Computed values

We ran r2SCAN-D4//ωB97X-D3(BJ) on the gas-phase reaction CH3CH2SH + Si(CH3)(OSiH3)3 → CH4 + Si(OSiH3)3(SCH2CH3) (second reactant: a molecular model of a methyl; surface modeled: a low-k organosilicate) (remark: not checked against measurements) and found that its reaction enthalpy at 298 K is -57.0 kJ/mol.
We ran r2SCAN-D4//ωB97X-D3(BJ) on the vapor-phase reaction of Cu(acac)2 with Zn(C$_{2}$H$_{5}$)$_{2}$ to form Cu(C$_{2}$H$_{5}$)(acac) and Zn(C$_{2}$H$_{5}$)(acac) (acac: acetylacetonate) (remark: not checked against measurements) and found that its reaction enthalpy at 298 K is 10.4 kJ/mol.
We ran r2SCAN-D4//ωB97X-D3(BJ) on the gas-phase reaction SiCl(CH3)3 + Si(OH)(CH3)(OSiH3)2 → Si(CH3)(OSiH3)2(OSi(CH3)3) + HCl (second reactant: a molecular model of a silanol beside a methyl; surface modeled: a low-k organosilicate) (remark: not checked against measurements) and found that its reaction enthalpy at 298 K is -18.7 kJ/mol.
We ran PBE0-D3(BJ)//ωB97X-D3(BJ) on the gas-phase ligand exchange Cu(acac)2 + SiH2Cl2 → CuH(acac) + SiHCl2OC(CH3)(CHC(CH3)(O)) (acac: acetylacetonate) (remark: not checked against measurements) and found that its reaction enthalpy at 298 K is 76.4 kJ/mol.
We ran r2SCAN-D4//PBE0-D3(BJ) on the gas-phase reaction Al(CH3CH(CH2)CH3)2(CH3O) → Al(CH3CH(CH2)CH3)(CH3O) + CH3CH(CH2)CH3 (remark: not checked against measurements) and found that its reaction enthalpy at 298 K is 297.0 kJ/mol.
We ran ωB97M-V//ωB97X-D3(BJ) on the gas-phase reaction Hf(CH3)2Cp2 + C6H5OH → Hf(OC6H5)(CH3)2Cp + CpH (second reactant: a molecular model of a phenolic hydroxyl; surface modeled: an oxidised carbon mask, or a resist) (remark: not checked against measurements) and found that its reaction enthalpy at 298 K is 7.7 kJ/mol, its Gibbs energy of reaction at 100 °C and 1 bar is -1.7 kJ/mol, its Gibbs energy of reaction at 200 °C and 1 bar is -2.9 kJ/mol, its Gibbs energy of reaction at 300 °C and 1 bar is -3.9 kJ/mol and its Gibbs energy of reaction at 400 °C and 1 bar is -4.7 kJ/mol.
We ran CCSD(T)//PBE0-D3(BJ) on the gas-phase reaction W(O)HF3 → WOF2 + HF (remark: not checked against measurements) and found that its reaction enthalpy at 298 K is 178.1 kJ/mol.
We ran ωB97M(2)//PBE0-D3(BJ) on the gas-phase reaction ZnH2 → Zn + H2 (remark: not checked against measurements) and found that its reaction enthalpy at 298 K is -7.1 kJ/mol.
We ran r2SCAN-D4//PBE0-D3(BJ) on the gas-phase reaction Li(OtBu) → Li(OH) + Me2C=CH2 (remark: not checked against measurements) and found that its reaction enthalpy at 298 K is 69.3 kJ/mol.
We ran PW6B95-D3(BJ)//ωB97X-D3(BJ) on the gas-phase abstraction Ru(chd)(CO)3 + CH3 → Ru(cyclo[CH2CHCHCHCHCH])(CO)3 + CH4 (chd: 1,3-cyclohexadiene) (remark: the same calculation in ωB97M-V missed its lab check on transition metals' reaction enthalpies) and found that its reaction enthalpy at 298 K is -84.3 kJ/mol.
We ran PBE0-D3(BJ)//ωB97X-D3(BJ) on the silylation channel of the gas-phase Nb(CH$_{3}$)$_{3}$Cl$_{2}$ + SiH$_{4}$ reaction leading to Nb(SiH$_{3}$)(CH$_{3}$)$_{3}$Cl + HCl (remark: not checked against measurements) and found that its reaction enthalpy at 298 K is 148.5 kJ/mol.
We ran ωB97M-V//PBE0-D3(BJ) on the gas-phase reaction C2H6 → C2H5 + H (remark: not checked against measurements) and found that its reaction enthalpy at 298 K is 421.2 kJ/mol.